Task: estimate the PBEsol on HSE06 geometries result for the As–vacancy pair (V_Si–As_Si) in diamond cubic Si (charge 0, spin 1/2, about Cs symmetry, nucleus: Si with 3 Si at 2.34 Å, with the most spin) (remark: the isotropic part lacks core polarization).
Answer: isotropic ²⁹Si hyperfine coupling a -241 MHz and axial ²⁹Si hyperfine coupling b (A∥ = a + 2b) -42.4 MHz